amorphous silicon oxycarbide with 9% C and no H (modelled as Si42C10O64), reaction Si-O + CH3OH → Si-OCH3 + H-O of one molecule with one Si-O bond, at one 1.63 Å bond picked as typical, with the attacked Si bonded to 4 O, and the leaving O to 2 Si at an angle of 134° to the bond by r²SCAN+rVV10 (remark: this method missed its lab check on reaction energies; the glass is a bond-switching model) -> energy of the product minus that of the free molecule plus the empty glass 0.76 eV